DFT results

With r²SCAN, we obtain for MgAg2Cu (space group Fmmm) an atomic volume of 16 Å^3/atom. Calculations on a (110) slab of Y5PdCu4 (space group P4/mmm) (9.7 Å film) with r2SCAN+D3(BJ) yield a near-Fermi-level density of states (DOS, window half-width ≈ 0.2 eV) of 0.791 states/eV per atom. Calculations on the (110) surface of Ca2Zn3Ge (space group Pmc21) (11.4 Å film) with BEEF-vdW (remark: doubtful: it includes the strain energy of another functional's geometry) yield an E_surf of 1.0 J m⁻². Calculations on the (11-20) surface of KInSbH (space group R3m) (13.6 Å film) with HSE yield an E_surf of 0.4 J m⁻². Calculations on the (11-20) surface of TaMo2CN2 (space group P-6m2) (4.3 Å film) with r²SCAN yield a work function Φ of 4.2 eV. With HSE, we obtain for Mg_i[0] in Mg2Zr4CN (space group P-3m1) (32-atom cell) a near-Fermi-level density of states (DOS, window half-width ≈ 0.4 eV) of 0.413 states/eV per atom. With r2SCAN+D3(BJ)-ATM, we obtain for a vanadium atom occupying a Mo lattice site (site 6 of 7) in Ti3Mo13 (space group Amm2) (1 in 26) a near-Fermi-level density of states (DOS, window half-width ≈ 0.4 eV) of 0.630 states/eV per atom. With GGA-PBEsol, we obtain for the (11-20) surface of MgAuP (space group P3m1) (10.3 Å film) a mean nearest-neighbour (NN) spacing of 2.428 Å, a film thickness measured between the outermost atomic centers of 9.239 Å and a smallest interatomic separation of 2.290 Å. Calculations on V_Ti[0] in TiAl6 (space group C2/m) (56-atom cell) with HSE yield a near-Fermi-level density of states (DOS, window half-width ≈ 0.4 eV) of 0.464 states/eV per atom. Calculations on a (10-10) slab of Zr3Co2PdAl3 (space group P-62m) (12.0 Å film) with r²SCAN yield a near-Fermi-level density of states (DOS, window half-width ≈ 0.2 eV) of 0.753 states/eV per atom. With HSE, we obtain for Rb_i[0] in RbGaSbH (space group P3m1) (36-atom cell) a calculated maximum gap around the Fermi energy of 1.315 eV and a calculated ε(lowest unoccupied) − ε(highest occupied) of 0.000 eV. When NiF2 (P42/mnm) is measured, the ordered moment is 2 μB (rutile, for Ni). Calculations on rutile-type NiF2 with r2SCAN+rVV10 yield a maximum local spin moment of 1.738 μB. With SG4, we obtain for a (0001) slab of LaYO3 (space group R-3) (10.2 Å film) an electron affinity (EA) of 0.8 eV. With HSEsol, we obtain for Mn8Os2SiGe (space group C2/m) a total magnetic moment per atom of 2.5 Bohr magnetons per atom. With HSE, we obtain for Ca3Pd2Ag (space group P4/mmm) (remark: doubtful: it includes the strain energy of another functional's geometry) a heat of formation of -0.6 eV atom⁻¹. With HSE06+D3(BJ), we obtain for HfNbSnS6 (space group P312) a calculated energy band gap of 0.0 eV. Calculations on Pb_Bi in Mg4Ag5Bi (space group P4/mmm) (1 in 4) with SG4 (remark: doubtful) yield a near-Fermi-level density of states (DOS, window half-width ≈ 0.4 eV) of 0.274 states/eV per atom. Calculations on Mo3TeSSe4 (space group Cm) with r2SCAN+D3(BJ) yield a hole conductivity effective mass (directional harmonic mean) of 0.988 m0 and an excess enthalpy over a mechanical mixture of Cm Mo3S2Se4 and Cm Mo3Te2Se4 of 0.159 meV/atom. Calculations on Ga3N2P (space group Imm2) with HSE yield a heat of formation of -0.4 eV atom⁻¹. Calculations on V_S[0] (4-fold site) in Hf4AuS8 (space group I-4m2) (26-atom cell) with r²SCAN yield an average displacement of first-nearest-neighbor atoms away from the defect site of -0.469 Å and a maximum change in position of a host atom of 1.994 Å. With HSE, we obtain for a (101) slab of La4PdNi (space group P4/mcc) (4.7 Å film) (remark: doubtful: it includes the strain energy of another functional's geometry) an E_surf of 0.7 J m⁻². With HSE, we obtain for Rb2ZnTe2 (space group Ibam) a unit-cell edge length a of 7.598 Å, a unit-cell parameter b of 14.65 Å and a lattice constant c of 7.102 Å. With r²SCAN, we obtain for a (11-20) slab of CsReCl6 (space group R-3) (9.3 Å film) a calculated energy band gap of 0.2 eV. Calculations on the (11-20) surface of AlTiSiN (space group P63mc) (5.7 Å film) with r²SCAN (remark: doubtful: the cells may differ in a second way, such as a distortion that only some of them made, so their differences needn't come from the stated change) yield an E_surf of 0.7 J m⁻².